Simulation summary

revTPSS run on Cu1 F4 In1 [R-3m] finished: largest spin moment on one atom = 0.152 μB
PET-MAD-S 1.6 (machine-learned potential) run on InGa2AsSb2 [I-4m2] finished: formation energy = -0.3 eV per atom
PBE0 run on Al1 N4 Sc2 Y1 [Cm], +1.5% (100) biaxial strain finished: theoretical band gap = 2.1 eV
WC run on Ge4 Ni3 Pd1 [P21/m] finished: density of states within about 0.4 eV of the Fermi level = 0.338 states/eV per atom
DFT (PBEsol) run on Sc2Ge2Se2S3 [P3m1], -0.5% biaxial strain in the (0001) plane finished: theoretical smallest direct gap = 0.891 eV
DFT (LDA) run on ordered SnSSe0.5Te0.5 [P3m1], P3m1 configuration, 40% heteroatomic pairs finished: density of states within about 0.4 eV of the Fermi level = 0.270 states/eV per atom
HSE06@PBE run on ZrOS [P3m1] finished: theoretical band gap = 2.9 eV
PBE+U run on La3Fe5GeO14 [P3] finished: net magnetic moment = 0.2 μB per atom